{"compound": "wurtzite AlN(0001) film sandwiched between Ti-terminated TiN(111) electrodes under short-circuit conditions", "system": "6 cation layers thick, rock-salt TiN strained to match the film, abrupt interfaces, single domain", "method": "LDA on r2SCAN+rVV10 geometries", "remark": "not checked against measurements; the film is so thin that its interfaces distort its middle; sensitive to spin", "normal component of the electric field within the film (negative if directed against the polarisation) [MV/cm]": 1.7}
{"compound": "short-circuited Al(001)/PbTiO3(001)/Al(001) capacitor with a tetragonal P4mm film", "system": "17 cation planes thick, ending in PbO, fcc Al strained to fit the film, abrupt single-domain model", "method": "RPBE on r2SCAN+rVV10 geometries", "remark": "not checked against measurements; sensitive to the k-mesh; a band edge is near the Fermi level in r2SCAN+rVV10, so carriers may spill into the film", "normal component of the electric field within the film (negative if directed against the polarisation) [MV/cm]": -1.2}
{"compound": "short-circuited Pt(001)/PbTiO3(001)/Pt(001) capacitor with a tetragonal P4mm film", "system": "TiO2-terminated film of 17 cation planes under -2% biaxial strain, fcc Pt electrodes coherently strained to the film, sharp interfaces, monodomain", "method": "RPBE on r2SCAN+rVV10 geometries", "remark": "not checked against measurements", "normal component of the electric field within the film (negative if directed against the polarisation) [MV/cm]": 0.6}
{"compound": "Pt(001)/wz-Al0.67Sc0.33N(0001)/Pt(001) heterostructure under short-circuit conditions", "system": "single-domain ordered-alloy slab with 8 cation planes, minority cations forming zigzag chains, fcc platinum strained to fit the slab, atomically abrupt interfaces", "method": "TASK on r2SCAN+rVV10 geometries", "remark": "not checked against measurements; the electrode is strained by up to 5.8%", "normal component of the electric field within the film (negative if directed against the polarisation) [MV/cm]": 1.2}
{"compound": "CoAl(110)/wz-AlN(0001)/CoAl(110) stack in short circuit", "system": "8 cation layers thick, CsCl-type CoAl strained to match the film, abrupt interfaces, single domain", "method": "PBEsol on r2SCAN+rVV10 geometries", "remark": "not checked against measurements", "normal component of the electric field within the film (negative if directed against the polarisation) [MV/cm]": 2.7}
{"compound": "wurtzite Al0.67Sc0.33N(0001) film sandwiched between Ti-terminated TiN(111) electrodes under short-circuit conditions", "system": "8 cation planes thick, ordered alloy with zigzag chains of the rarer cation, rock-salt TiN strained to fit the film, abrupt single-domain model, with 1/3 N removed for each outermost cation at its top interface, polarized toward the top interface", "method": "PBEsol on r2SCAN+rVV10 geometries", "remark": "not checked against measurements; the electrode is strained by up to 5.6%", "normal component of the electric field within the film (negative if directed against the polarisation) [MV/cm]": -0.4}
{"compound": "zero-bias MIM junction of FE Hf0.5Zr0.5O2(111) (Pca2_1) with Ru(0001) on both sides", "system": "6 cation planes thick, ordered alloy, at +1% biaxial strain, hcp Ru strained to fit the film, abrupt single-domain model, polarization counted from cubic fluorite", "method": "RPBE on r2SCAN+rVV10 geometries", "remark": "not checked against measurements", "normal component of the electric field within the film (negative if directed against the polarisation) [MV/cm]": 1.2}
{"compound": "(001)-oriented SrRuO3/P4mm-PbTiO3/SrRuO3 heterostructure with SrO-terminated electrodes under short-circuit boundary conditions", "system": "17 cation planes thick, ending in TiO2, cubic perovskite SrRuO3 strained to fit the film, abrupt single-domain model, with Al in place of all the outermost cations at its top interface, polarized toward the top interface", "method": "LDA on r2SCAN+rVV10 geometries", "remark": "not checked against measurements; carriers spilled into the film in r2SCAN+rVV10, so barriers and fields reflect a pinned band edge, not the interface", "normal component of the electric field within the film (negative if directed against the polarisation) [MV/cm]": -2.9}
{"compound": "shorted capacitor of wurtzite Al0.67Sc0.33N (0001) on Pt(111) and under Al(111)", "system": "8 cation planes thick, ordered alloy with zigzag chains of the rarer cation, fcc Pt and fcc Al strained to fit the film, abrupt single-domain model, polarized away from the top interface", "method": "LDA on r2SCAN+rVV10 geometries", "remark": "not checked against measurements; an electrode reconstructed", "normal component of the electric field within the film (negative if directed against the polarisation) [MV/cm]": 6.2}
{"compound": "(001)-oriented LaNiO3/P4mm-BaTiO3/LaNiO3 heterostructure with LaO-terminated electrodes under short-circuit boundary conditions", "system": "TiO2-terminated film of 17 cation planes, cubic perovskite LaNiO3 electrodes coherently strained to the film, sharp interfaces, monodomain", "method": "PBEsol on r2SCAN+rVV10 geometries", "remark": "not checked against measurements; carriers spilled into the film in r2SCAN+rVV10, so barriers and fields reflect a pinned band edge, not the interface", "normal component of the electric field within the film (negative if directed against the polarisation) [MV/cm]": -2.6}
{"compound": "thin-film AlN(0001) capacitor (wurtzite phase, SrO-terminated SrMoO3(001) electrodes, short-circuited)", "system": "8 cation planes thick, cubic perovskite SrMoO3 strained to fit the film, single domain", "method": "RPBE on r2SCAN+rVV10 geometries", "remark": "not checked against measurements; an electrode reconstructed; an interface reacted; sensitive to spin", "normal component of the electric field within the film (negative if directed against the polarisation) [MV/cm]": -19.0}
{"compound": "wurtzite Al0.67Sc0.33N(0001) film sandwiched between C-terminated TaC(111) electrodes under short-circuit conditions", "system": "8-cation-layer film, minority cations ordered in zigzag chains, NaCl-type TaC electrodes strained to the film's lattice, monodomain, sharp interfaces", "method": "RPBE on r2SCAN+rVV10 geometries", "remark": "not checked against measurements", "normal component of the electric field within the film (negative if directed against the polarisation) [MV/cm]": 2.1}
{"compound": "Mo(110)/wz-Al0.67Sc0.33N(0001)/Mo(110) heterostructure under short-circuit conditions", "system": "10 cation layers thick, ordered alloy with zigzag minority-cation chains, bcc Mo strained to match the film, abrupt interfaces, single domain", "method": "PBEsol on r2SCAN+rVV10 geometries", "remark": "not checked against measurements", "normal component of the electric field within the film (negative if directed against the polarisation) [MV/cm]": 1.6}
{"compound": "zero-bias MIM junction of FE ZrO2(001) (Pca2_1) with Ir(111) on both sides", "system": "thickness 8 cation planes, fcc-Ir strained in plane to the ferroelectric, atomically sharp interfaces, monodomain, polarization with respect to the cubic fluorite phase", "method": "PBEsol on r2SCAN+rVV10 geometries", "remark": "not checked against measurements; the electrode is strained by up to 6.2%", "normal component of the electric field within the film (negative if directed against the polarisation) [MV/cm]": -1.5}
{"compound": "FE ZrO2(001) (Pca2_1) between Si-terminated CoSi2(001) plates with no voltage across them", "system": "8-cation-plane slab, CoSi2 in the fluorite structure epitaxially strained to the slab, atomically abrupt contacts, no domain walls, zero of polarization at cubic fluorite", "method": "PBEsol in Quantum ESPRESSO on r2SCAN+rVV10 geometries", "remark": "not checked against measurements", "normal component of the electric field within the film (negative if directed against the polarisation) [MV/cm]": 0.0}
{"compound": "FE ZrO2(111) (Pca2_1) between (111)-oriented molybdenum plates with no voltage across them", "system": "single-domain ferroelectric 6 cation planes thick, misfit taken up by straining bcc Mo, abrupt interfaces, taking P = 0 for cubic fluorite", "method": "LDA on r2SCAN+rVV10 geometries", "remark": "not checked against measurements; the electrode is strained by up to 6.8%", "normal component of the electric field within the film (negative if directed against the polarisation) [MV/cm]": 1.8}
{"compound": "(001)-oriented LaNiO3/P4mm-PbZr0.5Ti0.5O3/LaNiO3 heterostructure with NiO2-terminated electrodes under short-circuit boundary conditions", "system": "17 cation planes thick, ending in PbO, ordered alloy, cubic perovskite LaNiO3 strained to fit the film, abrupt single-domain model", "method": "r2SCAN+rVV10", "remark": "not checked against measurements; the electrode is strained by up to 5.1%; sensitive to spin; carriers spilled into the film in r2SCAN+rVV10, so barriers and fields reflect a pinned band edge, not the interface", "normal component of the electric field within the film (negative if directed against the polarisation) [MV/cm]": -4.3}
{"compound": "FE HfO2(111) (Pca2_1) between V-terminated VN(111) plates with no voltage across them", "system": "thickness: 6 cation planes, electrodes: VN (B1) strained to the film, model: abrupt single-domain, P reference: cubic fluorite", "method": "RPBE on r2SCAN+rVV10 geometries", "remark": "not checked against measurements; the electrode is strained by up to 7.3%; an electrode reconstructed", "normal component of the electric field within the film (negative if directed against the polarisation) [MV/cm]": 1.0}
{"compound": "(001)-oriented SrRuO3/P4mm-BaTiO3/SrRuO3 heterostructure with SrO-terminated electrodes under short-circuit boundary conditions", "system": "17 cation planes thick, ending in TiO2, cubic perovskite SrRuO3 strained to fit the film, abrupt single-domain model, with Al in place of all the outermost cations at its top interface, polarized toward the top interface", "method": "PBEsol on r2SCAN+rVV10 geometries", "remark": "not checked against measurements; sensitive to spin", "normal component of the electric field within the film (negative if directed against the polarisation) [MV/cm]": -0.1}
{"compound": "short-circuited Pd(001)/KNbO3(001)/Pd(001) capacitor with a tetragonal P4mm film", "system": "17 cation planes thick, ending in KO, fcc Pd strained to fit the film, abrupt single-domain model", "method": "PBEsol on r2SCAN+rVV10 geometries", "remark": "not checked against measurements", "normal component of the electric field within the film (negative if directed against the polarisation) [MV/cm]": -2.1}
{"compound": "short-circuited Fe(001)/BaTiO3(001)/Fe(001) capacitor with a tetragonal P4mm film", "system": "monodomain ferroelectric of 17 cation planes with TiO2 terminations, bcc iron epitaxially strained to it, atomically sharp interfaces", "method": "RPBE on r2SCAN+rVV10 geometries", "remark": "not checked against measurements; carriers spilled into the film in r2SCAN+rVV10, so barriers and fields reflect a pinned band edge, not the interface", "normal component of the electric field within the film (negative if directed against the polarisation) [MV/cm]": -0.9}
{"compound": "FE Hf0.5Zr0.5O2(111) (Pca2_1) between (111)-oriented gold plates with no voltage across them", "system": "single-domain ordered-alloy film of 6 cation layers, abrupt interfaces, fcc-Au coherently strained to the film, cubic fluorite as the polarization reference", "method": "TASK on r2SCAN+rVV10 geometries", "remark": "not checked against measurements; the electrode is strained by up to 7.2%; an electrode reconstructed", "normal component of the electric field within the film (negative if directed against the polarisation) [MV/cm]": -3.0}
{"compound": "Pd(110)/wz-AlN(0001)/Pd(110) heterostructure under short-circuit conditions", "system": "film thickness 8 cation planes, face-centered cubic palladium strained in-plane to match the film, atomically sharp interfaces, single-domain state", "method": "RPBE on r2SCAN+rVV10 geometries", "remark": "not checked against measurements", "normal component of the electric field within the film (negative if directed against the polarisation) [MV/cm]": -4.7}
{"compound": "a shorted capacitor of polar (Pca21) Hf0.5Zr0.5O2 (001) between W(111) electrodes", "system": "8 cation planes thick, ordered alloy, bcc W strained to fit the film, abrupt single-domain model, polarization counted from cubic fluorite", "method": "PBEsol on r2SCAN+rVV10 geometries", "remark": "not checked against measurements; the electrode is strained by up to 6.7%", "normal component of the electric field within the film (negative if directed against the polarisation) [MV/cm]": 3.3}
{"compound": "wurtzite-phase Al0.67Sc0.33N (0001) layer between two grounded W-terminated WN (0001) contacts", "system": "abrupt-interface single-domain slab with 8 cation planes, minority cations forming ordered zigzag chains, film lattice imposed in plane on NiAs-type WN", "method": "PBEsol in Quantum ESPRESSO on r2SCAN+rVV10 geometries", "remark": "not checked against measurements", "normal component of the electric field within the film (negative if directed against the polarisation) [MV/cm]": 4.9}
{"compound": "Au(111)/wz-AlN(0001)/Au(111) heterostructure under short-circuit conditions", "system": "film thickness 8 cation planes, face-centered cubic gold strained in-plane to match the film, atomically sharp interfaces, single-domain state", "method": "r2SCAN+rVV10", "remark": "not checked against measurements; the electrode is strained by up to 6.6%", "normal component of the electric field within the film (negative if directed against the polarisation) [MV/cm]": -6.3}
{"compound": "a shorted capacitor of wurtzite Al0.75Sc0.25N (0001) between Ti-ended TiB2(0001) electrodes", "system": "8 cation planes thick, ordered alloy with zigzag chains of the rarer cation, AlB2-type TiB2 strained to fit the film, abrupt single-domain model", "method": "PBEsol on r2SCAN+rVV10 geometries", "remark": "not checked against measurements; the electrode is strained by up to 6.8%", "normal component of the electric field within the film (negative if directed against the polarisation) [MV/cm]": 2.2}
{"compound": "Cu(001)/wz-AlN(0001)/Cu(001) heterostructure under short-circuit conditions", "system": "film thickness 8 cation planes, face-centered cubic copper strained in-plane to match the film, atomically sharp interfaces, single-domain state", "method": "PBEsol on r2SCAN+rVV10 geometries", "remark": "not checked against measurements; the electrode is strained by up to 6.4%", "normal component of the electric field within the film (negative if directed against the polarisation) [MV/cm]": -4.7}
{"compound": "V(110)/wz-AlN(0001)/V(110) heterostructure under short-circuit conditions", "system": "8-cation-layer monodomain film, abrupt interfaces, body-centered cubic vanadium strained to match", "method": "r2SCAN+rVV10", "remark": "not checked against measurements", "normal component of the electric field within the film (negative if directed against the polarisation) [MV/cm]": 6.5}
{"compound": "(001)-oriented SrMoO3/P4mm-KNbO3/SrMoO3 heterostructure with SrO-terminated electrodes under short-circuit boundary conditions", "system": "NbO2-terminated film of 17 cation planes, cubic perovskite SrMoO3 electrodes coherently strained to the film, sharp interfaces, monodomain", "method": "LDA on r2SCAN+rVV10 geometries", "remark": "not checked against measurements; sensitive to the k-mesh; carriers spilled into the film in r2SCAN+rVV10, so barriers and fields reflect a pinned band edge, not the interface; rough, as the potential in the film isn't linear", "normal component of the electric field within the film (negative if directed against the polarisation) [MV/cm]": 0.0}
{"compound": "(001)-oriented SrIrO3/P4mm-BaTiO3/SrIrO3 heterostructure with IrO2-terminated electrodes under short-circuit boundary conditions", "system": "BaO-terminated film of 17 cation planes, cubic perovskite SrIrO3 electrodes coherently strained to the film, sharp interfaces, monodomain", "method": "r2SCAN+rVV10", "remark": "not checked against measurements; a band edge is near the Fermi level in r2SCAN+rVV10, so carriers may spill into the film", "normal component of the electric field within the film (negative if directed against the polarisation) [MV/cm]": -2.5}
{"compound": "a shorted capacitor of wurtzite Al0.67Sc0.33N (0001) between Rh(111) electrodes", "system": "8 cation planes thick, ordered alloy with zigzag chains of the rarer cation, fcc Rh strained to fit the film, abrupt single-domain model", "method": "r2SCAN+rVV10", "remark": "not checked against measurements", "normal component of the electric field within the film (negative if directed against the polarisation) [MV/cm]": 0.4}